Computed values

With r2SCAN+rVV10//rev-vdW-DF2, we obtain for C2 adsorbed on Ir(111) (remark: the same calculation in rev-vdW-DF2 missed its lab check) a ΔEf [CH4(g)/H2(g) reference] of 3.87 eV.
With r2SCAN meta-GGA, we obtain for an O atom (bonded to 4 Ga; 3.83 Å from the defect) at an O vacancy (charge 0; the missing O was bonded to 2 In and 2 Ga; nearest metals In at 2.0 Å, In at 2.0 Å, Ga at 2.1 Å, Ga at 2.5 Å and Ga at 3.1 Å) in amorphous indium-gallium oxide (1:5 In:Ga) (remark: such values missed their lab check; a learned potential made the glass) a C_Q(¹⁷O) of 2.69 MHz and an asymmetry ηQ of the quadrupole coupling tensor of 0.51.
With LAK on r2SCAN geometries, we obtain for an O atom (bonded to 4 Zn; 3.43 Å from the defect) at an O vacancy holding one H (charge +1; as H on metal; the missing O was bonded to 1 Ga and 2 Zn; nearest metals Ga at 1.7 Å, Zn at 1.9 Å, Zn at 2.9 Å, Ga at 3.4 Å and Zn at 3.4 Å) in amorphous InGaZnO_x (In/Ga/Zn molar ratio 1/1/4) (remark: such values missed their lab check; a learned potential made the glass) a C_Q(¹⁷O) of -2.15 MHz.
Calculations on the In vacancy in zinc-blende InP (F-43m, no. 216) (charge state -3) with r2SCAN meta-GGA (remark: such values missed their lab check, which had only other elements; one k-point can split like atoms by about 0.3 eV) yield an initial-state chemical shift of the P 2p binding energy with respect to the defect-free host, averaged over 4 atoms located 2.2 Å from the center of the defect of -1.21 eV and an initial-state chemical shift of the In 3d binding energy with respect to the defect-free host, averaged over 12 atoms located 4.0 Å from the center of the defect of -0.81 eV.
Calculations on Ge(OH)2F-OSiH3(aq) (starting species, no attack yet on the dash-marked bond) with ωB97M-V/SMD//B3LYP-D4 yield a Ge-O Wiberg bond order (bond to the leaving group) of 0.77, an IAO net charge q(Ge) of the central atom of 1.88 e, an IAO charge q(O) of the leaving atom of -0.97 e, a HOMO energy level (E_HOMO) of -11.279 eV and a LUMO energy (may be a diffuse state) of 0.424 eV.
Calculations on bond-breaking attack by aqueous F⁻, with NH4⁺ present, on the Si–C bond of the low-k SiOCH model cluster Si(OH)3–CH3 (3 additional explicit water molecules, 1 M preassociated etchant, associative pathway) with ωB97M-V/SMD//B3LYP-D4 (remark: this method missed its lab check) yield a contribution of the gas-phase electronic energy to Δ‡G at T = 25 °C of 60.9 kJ mol⁻¹, a continuum solvation term of the activation Gibbs energy ΔG‡ at 25 °C of 44.4 kJ mol⁻¹, a contribution of the zero-point energy change to the free energy of activation at 25 °C of 2.8 kJ mol⁻¹, a thermal enthalpy contribution to ΔG‡ at 25 °C of -2.4 kJ mol⁻¹ and an entropic contribution (−TΔS‡) to the Gibbs free energy of activation at 25 °C of 58.4 kJ mol⁻¹.
With r2SCAN meta-GGA, we obtain for an O atom (bonded to 1 In, 1 Ga and 1 Zn; 3.81 Å from the defect) at an O vacancy (charge +2; the missing O was bonded to 1 In and 2 Zn; nearest metals Zn at 2.2 Å, Zn at 2.3 Å, In at 2.4 Å, Zn at 3.1 Å and In at 3.1 Å) in amorphous InGaZnO_x (In/Ga/Zn molar ratio 2/1/3) (remark: such values missed their lab check; a learned potential made the glass) a C_Q(¹⁷O) of 4.46 MHz and an asymmetry ηQ of the quadrupole coupling tensor of 0.77.
Calculations on an O atom (neighbours Ga at 1.81 Å (which has 4 O), Zn at 1.99 Å (4 O), In at 2.04 Å (3 O); 2.85 Å from the defect) at an O vacancy holding one H (charge 0; as H on metal; the missing O was bonded to 2 In and 1 Ga; nearest metals Ga at 1.7 Å, In at 1.9 Å, Ga at 3.3 Å, In at 3.4 Å and Zn at 3.7 Å) in amorphous InGaZnO4 of low density (4.75 g/cm³) with HSE06 on r2SCAN geometries (remark: a learned potential made the glass; this form is never the stable one in HSE06) yield an integrated s spin density within the atom's PAW sphere of 0.008 electrons and a p-electron spin moment of the atom within its PAW sphere of 0.072 electrons.
With rev-vdW-DF2, we obtain for *CH3CCHC(CH2)O + *O → *CH2CCHC(CH2)O + *OH on Mo(110) a C-H bond length in the transition state (breaking bond) of 1.50 angstrom, a TS H···O distance (bond formation) of 1.17 angstrom, an abs(ν_imag) at the TS, rigid slab of 1123 cm-1, a Q_ads^TS (Bader, net) of -2.59 e and a ZPE correction to the forward barrier of -0.13 eV.
With transition-state theory on optB88-vdW//r2SCAN+rVV10 (no better than guessing on published processes), we obtain for the initial uptake of bis(ethylcyclopentadienyl)ruthenium after the inhibitor 1-octanethiol (100 Pa; a full layer wherever it stays) on clean Cu(111) vs. SiOCH modelled as methylated a-SiO2 with 2.8 Si-CH3/nm² and 1.4 OH/nm² (precursor pressure at the surface 10 Pa) (remark: r2SCAN+rVV10 missed its lab check on sticking probabilities; first steps on ideal surfaces, not a film's selectivity; one patch of a glass that a learned potential made; the limits are for a further step that takes 1 s or no time; the slab may have a lower form; this approach missed its lab check on selectivity; uptake on Cu(111) is rough; uptake on SiOCH may be too high) a lower bound on log10 of the ratio of uptake rates, Cu(111) to SiOCH, at 150 °C of -92.7, a lower bound on log10 of the ratio of uptake rates, Cu(111) to SiOCH, at 250 °C of -72.8, an upper limit of log10(R_Cu(111)/R_SiOCH) for uptake at 150 °C of -83.3 and an upper limit of log10(R_Cu(111)/R_SiOCH) for uptake at 250 °C of -68.2.
With r2SCAN meta-GGA, we obtain for Si at the coincidence interface of Mo(110) with β-Si3N4(0001) (most stable site, one solute atom per 1.05 nm², matched at 15:2 surface cells, rotated by 19.5°, Si3N4 strained by 3.6% and 1.5%) (remark: an idealized interface, with no sites tried inside the Si3N4) a shortest Si-Mo distance from the solute of 2.56 angstrom, a shortest Si-N distance from the solute of 3.20 angstrom, a minimum Si-Si distance from the solute of 3.53 angstrom, a QTAIM charge of the Si solute of -0.45 e and a silicon solute atomic volume from Voronoi analysis of 17.2 Å3.
With binary-encounter-Bethe (BEB) theory on Hartree-Fock orbitals with an ωB97M-V threshold, we obtain for gaseous TiOF (name: fluorooxotitanium) (remark: not checked against measurements; its ionization threshold is unsure; Hartree-Fock's electronic state may differ from DFT's) a Maxwellian-averaged ionization rate coefficient at an electron temperature of 2 eV of 1.4e-16 m³/s, a Maxwellian-averaged ionization rate coefficient at an electron temperature of 3 eV of 1.1e-15 m³/s, a Maxwellian-averaged ionization rate coefficient at an electron temperature of 5 eV of 7.1e-15 m³/s and a Maxwellian-averaged ionization rate coefficient at an electron temperature of 10 eV of 3.8e-14 m³/s.
With r2SCAN + spin-orbit coupling, we obtain for Zr2Au2In (P4/mbm, no. 127) (crystal structure from r2SCAN) a ρ₀λ product along a (constant mean free path approximation) of 32.1 ×10⁻¹⁶ Ω m², a (ρ₀λ)_c, constant mean free path of 11.9 ×10⁻¹⁶ Ω m² and a resistivity-mean free path product ρλ in the constant-λ approximation (from the orientationally averaged conductivity) of 20.5 ×10⁻¹⁶ Ω m².
With RPBE//rev-vdW-DF2, we obtain for the reaction Co(tmeda)Cl2* + Al(N(CH3)2)2* → Co(tmeda)Cl* + Al(N(CH3)2)2Cl* on Al/Co-terminated CoAl(110) (tmeda: tetramethylethylenediamine) (remark: this method puts whole depositions too far uphill; may include the slab's own magnetism) a reaction energy with each species adsorbed separately of -0.94 eV.
Calculations on a Si dangling bond with three O neighbors and an added F atom near the polar 4H-SiC/SiO2 interface (d = 4.6 Å into a-SiO2 from interface 1, 4H-SiC(0001) Si face / a-SiO2) with HISS (remark: one site in one model; the site was built around H, so may be tight; a lower structure may be missing; not checked against measurements) yield a ΔEr for passivation at EF = (Ec + Ev)/2 of 4H-SiC (atoms exchanged with F2 molecules, negative = exothermic) of -5.82 eV and a passivation reaction energy (negative if exothermic) from HF, releasing 1/2 H2 (Fermi level at mid-gap of 4H-SiC) of -2.78 eV.
With DFT (PBEsol), we obtain for wurtzite-type GaN with magnesium substituted on 8.33% and tantalum on 4.17% of the cation sites (zero pressure, one Ga42Mg4Ta2N48 SQS) (remark: not checked against measurements) a kt² of 2.3 %.
With scalar-relativistic r2SCAN, we obtain for an isolated system of two neutral potassium atoms (spin treatment: unrestricted, state: lowest found) a number of excess majority-spin electrons at a distance of 0.8 Å of 4, a number of excess majority-spin electrons at a distance of 0.9 Å of 4, a number of excess majority-spin electrons at a distance of 1.1 Å of 2, a number of excess majority-spin electrons at a distance of 1.2 Å of 0.00, a number of excess majority-spin electrons at a distance of 1.3 Å of 0.00 and a number of excess majority-spin electrons at a distance of 1.4 Å of 0.00.
With r2SCAN meta-GGA, we obtain for the vacancy-F pair (V_Zr–F_O) in monoclinic ZrO2 (P21/c, no. 14) (q = -3, 3-fold coordinated O site, host O–Zr bond lengths 2.05–2.16 Å) a Bader charge of one O atom 3.6 Å from the defect center (lower value of the 2 types at that distance) of -1.37 e and an O QTAIM charge (single atom, 3.6 Å from the defect centre, higher-valued of 2 site types there) of -1.31 e.
With LC-ωPBE-D3(BJ)/SMD//B3LYP-D4 with no outer waters and a literature proton hydration energy, we obtain for the conversion of [SbCl2(OH)2]⁻ to [SbCl3(OH)]⁻ in water that consumes one Cl⁻ and one H⁺ and releases one H2O (remark: not checked against measurements, and ωB97M-V/SMD's mean absolute error on binding constants is 8.1 log units) a log K at 25 °C of 9.1.
With PBEsol ΔSCF on r2SCAN+rVV10 geometries, we obtain for a C atom (in C4H12NSi; bonded to 3 H and Si; one of 2 alike) of reacted SiMe2(NMe2)2 (split into C4H12NSi (on Al and N) and C2H6N (on Al)) on bare AlN(10-10) (coverage 1.08 per nm²) (remark: its lab check passed, but had no case like this; other products may be lower) a C 1s binding energy (referenced to the vacuum level of the adsorbate-free surface, calibrated to one measured line) of 289.05 eV.
Calculations on the gas-phase reaction CoFCl⁻ → CoCl + F⁻ with ωB97M-V//ωB97X-D3(BJ) (remark: not checked against measurements) yield an energy of dissociation at 0 K of 3.94 eV.
Calculations on wurtzite GaN co-doped with Zn on 2.08% of cation sites and O on 2.08% of anion sites (zero pressure, one Ga47ZnN47O SQS) with DFT-LDA (remark: the same calculation in r2SCAN+rVV10 missed its lab check) yield an ε∞ (E ⊥ c) of 5.64 and an ε∞,∥ of 5.81.
With LAK on r2SCAN geometries, we obtain for a Ga atom (bonded to 4 O; 3.88 Å from the defect) at interstitial H (charge -1; as H on metal; nearest metals Zn at 1.7 Å, Zn at 1.9 Å, Zn at 2.3 Å, Zn at 2.8 Å and Zn at 3.0 Å) in amorphous gallium-zinc oxide (1:1 Ga:Zn) (remark: such values missed their lab check; a learned potential made the glass; usually not the lowest form at this charge; includes a lasting rearrangement of the glass) a ⁷¹Ga quadrupole coupling C_Q (eQV_zz/h) of -19.0 MHz.
With r2SCAN+rVV10, we obtain for a free-standing (001) film of 6 cation layers cut from brookite (Pbca) TiO2 (indexed on a 9.2 × 5.4 × 5.1 Å cell, with 2 HCl taken up on each face per 50 Å² cell) (remark: the same calculation in HSE06 missed its lab check; sensitive to the arrangement of H; the k-mesh can miss a band edge) an IE from the bulk valence band edge (two-face mean) of 8.16 eV.